Computed values

According to r²SCAN, HfCu3S4 (I-42m) has a formation enthalpy of -0.79 eV atom⁻¹.
According to PBEsol, CdAgLiSiSe3Te (#1) has a formation enthalpy of -0.49 eV atom⁻¹.
According to r²SCAN+rVV10, PtTiSi (#189) (remark: doubtful: it includes the strain energy of another functional's geometry) has a formation enthalpy of -1.04 eV atom⁻¹.
At the SCAN+rVV10 level, Sc6Ga2C (Fm-3m) shows a formation enthalpy of -0.61 eV atom⁻¹.
According to r²SCAN, Nb2HfN (#129) has a formation enthalpy of -0.90 eV atom⁻¹.
At the PBEsol level, PtCa2O4 (#65) shows a formation enthalpy of -2.10 eV atom⁻¹.
According to PBEsol, Al3B2N5 (R3m) has a formation enthalpy of -1.07 eV atom⁻¹.
At the PBEsol level, ordered GaTe0.5Se0.5 (#99) shows a formation enthalpy of -0.29 eV atom⁻¹.
According to LDA, B2 AlPd (#221) has a formation enthalpy of -0.92 eV atom⁻¹. Experimentally, AlPd (phase not stated) has a formation enthalpy of -185 kJ/mol.
According to TM, CdHf5 (#123) has a formation enthalpy of 0.00 eV atom⁻¹.
At the PET-OMat-S (machine-learned potential) level, Pt3Cd (P-6m2) shows a formation enthalpy of -0.08 eV atom⁻¹.
At the HSE06 level, HfZr4Ag (P4/mmm) shows a formation enthalpy of 0.01 eV atom⁻¹.
At the HSE06 level, ordered Cs0.5Rb0.5Au (#123) (remark: doubtful: it includes the strain energy of another functional's geometry) shows a formation enthalpy of -0.23 eV atom⁻¹.
At the r²SCAN level, ordered PbS0.6Se0.4 (#71) (remark: doubtful: it includes the strain energy of another functional's geometry) shows a formation enthalpy of -0.67 eV atom⁻¹.
At the SOGGA level, Ga2IrRuLa (#119) shows a formation enthalpy of -0.55 eV atom⁻¹.
At the LDA level, Au5Ba (#216) shows a formation enthalpy of -0.35 eV atom⁻¹.
At the rev-vdW-DF2 level, PbLi2Br4 (#12) shows a formation enthalpy of -1.48 eV atom⁻¹.
At the optB86b-vdW level, Co9Mo2V (#164) (remark: doubtful: it includes the strain energy of another functional's geometry) shows a formation enthalpy of -0.10 eV atom⁻¹.
According to SOGGA, TaNbAsP3 (Cm) has a formation enthalpy of -0.74 eV atom⁻¹.
According to r²SCAN, ordered Mg0.5Cd0.25Zn0.25S (#115) has a formation enthalpy of -1.28 eV atom⁻¹.
According to HSE06, ordered Mg0.25Zn0.75S0.5Se0.5 (#160) has a formation enthalpy of -1.06 eV atom⁻¹.
At the PBEsol level, SnFe3Ge2 (P6/mmm) shows a formation enthalpy of -0.15 eV atom⁻¹.
According to MS1, ordered Mg0.25Zn0.75S (#156) has a formation enthalpy of -0.98 eV atom⁻¹.
At the PET-OMat-S (machine-learned potential) level, ScZrSn (I4mm) shows a formation enthalpy of -0.40 eV atom⁻¹.